Compound, Space group, System, experimental value, Functional, Remark, Result
monoclinic Sr3Al2As3P, C2, -, -, r²SCAN, -, hole effective mass (harmonic mean over directions) 0.352 m_e; max. Γ phonon freq. (computed cell) 388.8 cm-1; alloy formation enthalpy from the C2/c parent compounds Sr3Al2P4 and Sr3Al2As4 -6.806 meV per atom
rhombohedral V3Mo2, R-3m, -, -, PET-OMat-S (machine-learned potential), -, lowest zone-center optical phonon frequency (negative if imaginary) 195.3 cm-1
ferroelectric LN, R3c, under 6 GPa pressure, "LiNbO3 (R3c) at ambient pressure: smallest direct gap = 4.0 eV (single crystal, 298 K, direct transition)", HSE, -, calculated Eg^dir 5.262 eV
W2C, R-3m, -, -, HSE, -, volume 12.2 Å³/atom
orthorhombic ScNi4Al, Cmmm, -, -, HSE, -, volume 13.0 Å³/atom
orthorhombic GaAl2As3, C222_1, at the lattice parameters of GaAl2P3, -, evGW0@r2SCAN, -, calculated Eg^dir 1.711 eV
tetragonal RbMgBi, P4/nmm, -, -, GGA-PBEsol, -, CBM effective mass 0.06 m_e
hexagonal Ca4N2ClI, P-6m2, under 8 GPa pressure, -, r²SCAN, -, volume 18.7 Å³/atom
RhBiSe, P213, -, -, PET-OMat-S+D3(BJ) (machine-learned potential), -, formation enthalpy -0.42 eV/atom
LaScRhSi2, I-4m2, -, -, r²SCAN, -, ρ(300 K) 64.8 μΩ·cm
rhombohedral Ba2LaRuO6, R-3, +2% axial strain along [11-20] at fixed cross-section, -, HSE, not the ground state, calculated bandgap 2.21 eV
orthorhombic Hf3ZrTi2Au3Cu3, Cmm2, -, -, r²SCAN, -, lowest zone-center optical phonon frequency (negative if imaginary) 53.85 cm-1
Lu3Ag2Al, P-3m1, -, -, PET-OMAD-S (machine-learned potential), -, bulk modulus B 77 GPa
trigonal Pd2Mg3, P-3m1, -, -, SG4, -, volume 18.5 Å³/atom
tetragonal AgCuGa2Se4, I-4, under 4 GPa pressure, -, GGA-PBEsol, without LO-TO splitting, highest phonon wavenumber at q = 0 (without LO–TO splitting) 268 cm-1
tetragonal CuO (copper(II) oxide), P4_2/mmc, -, -, r²SCAN, -, ρ(300 K) 35.9 μΩ·cm
rhombohedral AgAlSe2 (silver aluminium selenide), R-3m, -, "AgAlSe2 (chalcopyrite, I-42d): density = 5.07 g/cm³ (X-ray)", r²SCAN, -, density 5.245 g/cm³; average nearest-neighbour interatomic distance 2.492 angstrom; a 3.737 angstrom; lattice parameter c 23.00 angstrom; mean Se-site bond distance (CN = 4) 2.531 angstrom
tetragonal Cu2HgPbS4, I-42m, -, -, DFT-LDA, -, calculated bandgap 0.00 eV
tetragonal BeCd4S5, I-4, under 2 GPa pressure, -, GGA-PBEsol, without LO-TO splitting, highest phonon wavenumber at q = 0 (without LO–TO splitting) 527 cm-1
rhombohedral Ca2Ni3Au, R-3m, -, -, HSE, -, volume 16.8 Å³/atom
orthorhombic CdSn3TeSSe2, Amm2, at the lattice parameters of CdZn3TeSSe2, -, r²SCAN, -, DOS near EF (about ±0.2 eV) 0.309 states/eV per atom
Ga3Al2P2Bi3, R3m, -, -, r²SCAN, "metallic, and in good metals electrons carry most of the heat; the lattice part leaves out scattering by electrons, so may be too high", "lowest zone-center optical phonon frequency (negative if imaginary) 27.25 cm-1; mean phonon thermal conductivity κph at a temperature of 300 K 8.325 W/m·K; lattice contribution to the thermal conductivity normal to the c axis at room temperature 10.12 W/m·K; mean phonon thermal conductivity κph at room temperature, excluding phonon-isotope scattering 8.363 W/m·K"
monoclinic Mg3ZnSeTe3, Cm, +0.75% isotropic strain within the (100) plane, -, GGA-PBEsol, -, volume 30.4 Å³/atom
Sc3AsSe3Te3, R3m, -, -, DD-r2SCANH, -, calculated Eg^dir 1.196 eV
hexagonal RbAgS, P-6m2, -, -, r2SCANh, -, volume 27.1 Å³/atom
trigonal ZrMn2O6, P-31m, under 2.5 GPa pressure, -, HSE, not the ground state, lowest zone-center optical phonon frequency (negative if imaginary) 205.2 cm-1
laurite (ruthenium disulphide), -, under 6 GPa pressure, -, GGA-PBEsol, -, shear modulus (VRH average) 139.6 GPa; E_Hill 347.3 GPa; C11 494.0 GPa; C12 91.90 GPa; C44 109.0 GPa
cubic MgZrF6 (magnesium hexafluorozirconate), Fm-3m, -, -, r²SCAN, -, volume 15.8 Å³/atom
monoclinic Ga2B2AsBi3, C2, -, -, DFT-LDA, -, DOS near EF (about ±0.2 eV) 0.019 states/eV per atom
tetragonal V3Si (trivanadium silicide), P4/mmm, -, "V3Si (A15, Pm-3n): resistivity = 89 μΩ cm (polycrystal, 298 K, stoichiometric, arc-melted)", r²SCAN, -, ρ(300 K) 39.4 μΩ·cm
tetragonal Cs2AsF5, I4mm, -, -, DFT-LDA, without LO-TO splitting, highest phonon wavenumber at q = 0 (without LO–TO splitting) 596 cm-1
rhombohedral BaRh2Ga, R-3m, -, -, MS-PBEl, -, volume 24.0 Å³/atom